monoclinic Al3InN3Sb in Cm, monoclinic; PBEsol; near-Fermi-level density of states (DOS, window half-width ≈ 0.2 eV) 0.214 states/eV per atom
tetragonal CFe2SnW in P4/mmm, tetragonal, -1% (001) biaxial strain; r2SCAN+rVV10; cell volume per atom 12.8 Å³ per atom
Ag3CuSe2 in R32; PBEsol; enthalpy of formation -0.02 eV per atom
C15b Cu4MgSn, -2.25% uniaxial deformation along [001]; SCAN; near-Fermi-level density of states (DOS, window half-width ≈ 0.2 eV) 0.139 states/eV per atom